Calculated properties

* Sc3ZnAl2 (P4/mmm): r2SCAN+D3(BJ)-ATM+SOC density of states within about 0.4 eV of the Fermi energy 0.502 states/eV per atom
* CoCu5Al intermetallic (I4mm): PBEsol (remark: without LO-TO splitting) highest Γ-point phonon frequency 302 1/cm
* CsRbLa2O4 (cesium rubidium lanthanum oxide) (P-6m2), (11-20) face, 9.3 Å thin film: HSE06 calculated bandgap energy 2.49 eV
* Y3Al2 intermetallic (P4/mbm): BEEF-vdW density of states within about 0.4 eV of the Fermi energy 1.236 states/eV per atom
* Zn2MgSSe2(100) slab (I-4m2), 9.9 Å thin film: HSE06 surface energy σ 0.42 J m⁻²
* MgZr3N (magnesium zirconium nitride) (Cmcm), molybdenum incorporated on the zirconium sublattice (15-fold site), substituted fraction x = 1/18: r²SCAN density of states within about 0.4 eV of the Fermi energy 0.599 states/eV per atom
* CdZnGe2P2As2 (C2): PET-OMAD-S (machine-learned potential) formation energy from the elements -0.11 eV atom⁻¹
* VCr2 (I4/mmm), (001) surface, 4.3 Å film: PBEsol+SOC (remark: doubtful) density of states within about 0.2 eV of the Fermi energy 1.335 states/eV per atom, maximum site-projected spin moment 1.942 μB, magnitude of the largest atomic orbital magnetic moment 0.014 μB
* tetragonal strontium hafnate, sodium incorporated on the hafnium sublattice, x_Na = 12.5%: HSE06 calculated maximum bandgap in the neighbourhood of the Fermi energy 4.660 eV, calculated electronic gap between occupied and empty levels 0.000 eV, net spin magnetisation per cell 3 μB, maximum site-projected spin moment 0.404 μB; vs expt.: undoped SrHfO3 (cubic perovskite, Pm-3m): band gap 6.1 eV
* RaSrBr4 (radium strontium bromide) (R-3m), neutral missing radium atom, 24-atom simulation cell: r²SCAN mean radial shift ⟨Δr⟩ of the defect's first neighbours (negative if inward) 0.051 angstrom, maximum host-atom displacement Δr_max 0.095 angstrom
* K3AlO3 (potassium aluminum oxide) (C2/m), neutral missing oxygen atom (3-fold site), 28-atom simulation cell: r²SCAN mean radial shift ⟨Δr⟩ of the defect's first neighbours (negative if inward) 0.002 angstrom, maximum host-atom displacement Δr_max 0.063 angstrom
* Pd8Al intermetallic (I4/mmm): MEAM (force field) (remark: without LO-TO splitting) highest Γ-point phonon frequency 229 1/cm
* silver chloride(11-20) slab (R3m), 6.3 Å thin film: rev-vdW-DF2 VBM depth below vacuum 6.64 eV; vs expt.: AgCl (Fm-3m): ionisation energy 6 eV (photoemission threshold)
* GeAs2Te4 (R-3m), silicon incorporated on the germanium sublattice, substituted fraction x = 1/4: HSE06 calculated maximum bandgap in the neighbourhood of the Fermi energy 0.444 eV, calculated electronic gap between occupied and empty levels 0.444 eV
* In3AlGa12Sr2Ba2 (I4mm): PBEsol ΔE_mix vs. P4mm BaSrGa6Al2 and P4mm BaSrGa6In2 0.398 meV/atom
* MgRh2NiN (magnesium rhodium nickel nitride) (P4/mmm): vdW-DF-C09 density of states within about 0.4 eV of the Fermi energy 0.736 states/eV per atom
* In2Cs4SeCl9 (Cm), two widely spaced dopants: AM05 (remark: doubtful: it includes the strain energy of another functional's geometry) pair interaction energy (negative = attractive) -0.252 eV
* Ga8SeS7 (Cm): BLYP+D3(BJ) directional harmonic mean hole mass ⟨1/mh*⟩⁻¹ 0.422 m_0
* Al3Co3Ru3Zr2Hf (Imm2): HSE06 ΔE_mix vs. F-43m HfRuCoAl and F-43m ZrRuCoAl 0.114 meV/atom
* ScHfPtPd (F-43m), neutral Pt-on-Hf antisite, 32-atom cell: r²SCAN density of states within about 0.4 eV of the Fermi energy 0.586 states/eV per atom
* Cd5S2Se3 (Cm), neutral missing selenium atom (site 1 of 3), pure-element reservoirs, 30-atom supercell: MACE-MPA-0 (machine-learned potential) defect formation energy 2.64 eV
* Ga4TaNb3O16 (gallium tantalum niobium oxide) (C2): r²SCAN electron effective mass 1.11 m_0
* GaAl6N7 (gallium aluminum nitride) (Imm2), carbon incorporated on the nitrogen sublattice (site 1 of 4), x_C = 14.3%: optPBE-vdW (remark: doubtful) net spin magnetisation per cell 0.247 μB, maximum site-projected spin moment 0.064 μB
* Ba2Sr2Zn intermetallic (I4/mmm), (101) face, 12.1 Å thin film: SOGGA calculated bandgap energy 0.00 eV
* InAl2N3 (R3), neutral N vacancy (site 4 of 4), 24-atom cell: r2SCAN+D4 (remark: doubtful: the moment doesn't fit the electron count, so bands are partly filled on this k-mesh) net spin magnetisation per cell 0.886 μB, maximum site-projected spin moment 0.063 μB
* AgIn intermetallic (P6/mmm), (10-10) face, 18.1 Å thin film: HSE06 work function φ 4.00 eV
* Fe2Pt3Ni intermetallic (P4/mmm), (110) face, 7.6 Å thin film: HISS (remark: doubtful: the run may have ended in a false, metastable or unconverged electronic or spin state) net magnetization 1.50 Bohr magnetons per atom
* TeSe2 (C2/m): MVS calculated Eg (direct) 1.123 eV
* Mn4Co3Ni (P4/mmm), (110) surface, 8.0 Å film: HSE06 net magnetization 2.64 Bohr magnetons per atom
* Ga4In2PAs5 (Cm), neutral missing arsenic atom (site 2 of 5), pure-element reservoirs, 36-atom supercell: r2SCAN+D3(BJ)-ATM defect formation energy 3.71 eV
* SnGeO3 (R-3): r2SCAN+rVV10 (remark: doubtful: two programs disagree under rev-vdW-DF2) ΔE_mix vs. R-3 Sn2O3 and R-3 Ge2O3 92.42 meV/atom
* Y6Al2C (yttrium aluminum carbide) (Fm-3m), (111) face, 11.1 Å thin film: HISS calculated bandgap energy 0.00 eV